Calculated properties

| Formula | Space group | System | Method | Remark | Result | measured |
|---|---|---|---|---|---|---|
| orthorhombic Ag2SO4 | Fddd | (010) surface, 5.7 Å film | HSE06@PBE | - | ionization energy 7.69 eV | - |
| LN (001) surface | C2/c | 19.6 Å film | HSEsol | - | calculated band gap 4.11 eV | bulk LiNbO3 (R3c): band gap = 4.0 eV (approximate value) |
| hexagonal gallium(III) nitride | - | neutral H interstitial, 36-atom cell, Ga-rich | DFT-PBE | doubtful: it includes the strain energy of another functional's geometry | defect formation energy 3.40 eV | - |
| C3Hf4 | Fmmm | - | DFT-PBE | - | volume 14.2 Å³/atom | - |
| Ca3Hg3As2P | P-62m | - | PBE+D3 | - | calculated band gap 0.00 eV | - |
| AuPt3 | Pm-3m | - | DFT-PBEsol | doubtful | energy of mixing from Pt and Au in the Fm-3m structure 57.51 meV/atom | - |
| GeMoSi (110) surface | I4mm | 9.2 Å film | DFT (LDA) | - | density of states within about 0.2 eV of the Fermi level 0.543 states/eV per atom | - |
| Co | Fm-3m | neutral N interstitial, 27-atom cell, from the pure elements | DFT-PBEsol | doubtful | defect formation energy -0.22 eV | - |
| LaO8V2Y | I-4m2 | - | PET-OMat-S+D3(BJ) (machine-learned potential) | - | bulk modulus 120 GPa | - |
| 4H-Ag | P63/mmc | (0001) surface, 16.3 Å film | PBE+D2 | - | density of states within about 0.2 eV of the Fermi level 0.290 states/eV per atom | - |
| GeSi | R3m | Mn-for-Si substitution (next to 1 Ge and 3 Si), under +2.4% of biaxial strain in the (0001) plane ({111} on the underlying cubic axes), 12.5% Mn | DFT-PBEsol | - | lattice constant a 8.044 Å; lattice constant c 9.459 Å; mean distance from the doped site to its 4 nearest neighbours 2.397 Å; change in volume per atom -0.806 % | - |
| diamond-cubic germanium (111) surface | Fd-3m | 9.8 Å film, hydrogen-capped | DFT (LDA) | - | ionization energy 4.58 eV | - |
| Sn2S3Se | Cm | sheet, 1 layer | PBE+D3(BJ) | doubtful | ionization energy 6.22 eV | - |
| C3N2Nb4Ta | Amm2 | - | DFT-r2SCAN | doubtful: it includes the strain energy of another functional's geometry | energy of mixing from Nb4TaN5 and Nb4TaC5 in the Amm2 structure -21.39 meV/atom | - |
| Se4TaTe4W3 | P3m1 | neutral Te-on-Se antisite defect (site 1 of 4), 36-atom cell, from the pure elements | rVV10 | - | defect formation energy 0.58 eV | - |
| GaIn4P2Sb3 | Cm | neutral H interstitial, 30-atom cell, from the pure elements | PBE+D3(BJ) | doubtful: it includes the strain energy of another functional's geometry | defect formation energy 0.94 eV | - |
| IrPt | R-3m | - | DFT-r2SCAN | - | lattice constant a 2.767 Å; lattice constant c 13.39 Å | - |
| In2N8Sc5Y | R3m | neutral In vacancy (site 2 of 2), 48-atom cell | DFT-r2SCAN | - | mean outward shift of the defect site's first shell of neighbours 0.120 Å; largest shift of a host atom 0.128 Å | - |
| Mg4O5Zn | - | (100) film, about 9 Å thick ({211} on the underlying cubic axes), with Sn for the outermost Mg | HSE06@PBE | - | ionization energy 6.59 eV | - |
| Sn4S4SeTe3 | Cm | neutral Se-on-Sn antisite (next to 4 S, 1 Se and 1 Te), 24-atom cell | DFT-PBE | - | density of states within about 0.4 eV of the Fermi level 0.227 states/eV per atom | - |
| In2SSe | R3m | Cl-for-S substitution (site 2 of 2), 1 in 8 | PBE+D3(BJ) | doubtful: the moment doesn't fit the electron count, so bands are partly filled on this k-mesh | calculated widest gap near the Fermi level 0.332 eV; calculated gap between filled and empty levels 0.000 eV | - |
| HgTe | P3221 | (10-10) surface, 6.9 Å film | DFT-PBE | - | surface energy 0.17 J/m2 | - |
| MgPb4S4Se2Sn | Pm | - | HSE06@PBE | - | calculated band gap 0.49 eV | - |
| N3TaTiW | P3m1 | neutral W-on-Ti antisite defect, 24-atom cell, from the pure elements | LAK | doubtful: it includes the strain energy of another functional's geometry | defect formation energy 2.76 eV | - |
| AlPd4Zn (100) surface | Pmn21 | 4.1 Å film | DFT-PBE | doubtful | density of states within about 0.2 eV of the Fermi level 0.387 states/eV per atom | - |
| MoNiSi | F-43m | neutral Si vacancy, 24-atom cell | DFT-PBEsol | - | density of states within about 0.4 eV of the Fermi level 1.204 states/eV per atom; spin polarisation near the Fermi level 6.82 %; largest spin moment on one atom 0.170 μB | - |
| L12 TiPt3 | Pm-3m | (111) surface, 11.3 Å film | PET-OMAD-S (machine-learned potential) | - | surface energy 1.81 J/m2 | - |
| tin(II) fluoride (001) surface | P41212 | 10.7 Å film | PBE0@PBE | - | electron affinity 1.72 eV | - |
| NiSi2 | Fm-3m | - | DFT-PBEsol | - | energy of formation -0.45 eV/atom | formation enthalpy = -94.2 kJ/mol (298 K) |
| AgCu3O2 (0001) surface | R-3m | 6.1 Å film | DFT-HSE06 | - | ionization energy 6.26 eV | - |
| MoO4Ta | P21/c | - | DFT-PBE | - | density of states within about 0.4 eV of the Fermi level 0.477 states/eV per atom | - |
| Co5Ge2Ru2Si2 | P3m1 | - | MACE-MPA-0 (machine-learned potential) | - | energy of formation -0.18 eV/atom | - |